First-principles data

C13H9CoNO5 (C2/c) / r2SCAN+rVV10 / bulk elastic modulus 30 GPa
MgCdSn2As4 (I-4) / r2SCAN+rVV10 / bulk elastic modulus 56 GPa
FeRh$_{4}$Zn$_{2}$Sn (P4/mmm) / r2SCAN / bulk elastic modulus 201 GPa
antiperovskite Li$_{3}$OBr (Pm$\bar{3}$m) / r2SCAN / bulk elastic modulus 53 GPa
Cu$_{3}$VTeS$_{3}$ (R3m) / r2SCAN / bulk elastic modulus 45 GPa
Ag$_{2}$V$_{2}$O$_{7}$ (C2/m) / r2SCAN / bulk elastic modulus 48 GPa
Sc$_{6}$CBi$_{2}$ (Fm$\bar{3}$m) / r2SCAN / bulk elastic modulus 75 GPa
MnCrO$_{4}$ (Cmcm) / r2SCAN+U / bulk elastic modulus 63 GPa
Ni5Si3 (I4cm) / r2SCAN / bulk elastic modulus 179 GPa
DySe2 (P4/nmm) / r2SCAN / bulk elastic modulus 84 GPa
Ti$_{6}$Nb$_{2}$Al (C2/m) / r2SCAN / bulk elastic modulus 128 GPa
ZnSnBiSb (R3m) / r2SCAN+rVV10 / bulk elastic modulus 44 GPa
Ba2Sr3Al5Sn (P-6m2) / r2SCAN / bulk elastic modulus 35 GPa
Sr$_{2}$Nb$_{2}$O$_{7}$ (Cmcm) / r2SCAN / bulk elastic modulus 131 GPa
C$_{2}$H$_{6}$FeO$_{6}$ (P2$_{1}$/c) / r2SCAN+U+rVV10 / bulk elastic modulus 28 GPa
WCrSi$_{2}$ (P4mm) / r2SCAN / bulk elastic modulus 242 GPa